At the DFT (PBEsol) level, TaFePt₂ (No. 139) (spin-parallel state) shows an atomic volume of 14.5 Å^3/atom.